| crystal | space group | functional | result |
|---|---|---|---|
| KRb5F6 | C2/m, No. 12 | DFT (PBEsol) | transverse speed of sound in a polycrystal 1.999 km/s; elastic Debye temperature 238.6 K |
| trigonal manganese zinc telluride MnZnTe$_{2}$ | P-3m1, No. 164 | DFT (PBE) | density of states within about 0.2 eV of the Fermi level 0.413 states/eV per atom; mean Fermi velocity 4.037 10⁵ m/s; spin polarisation near the Fermi level 8.69 %; largest spin moment on one atom 4.247 μB |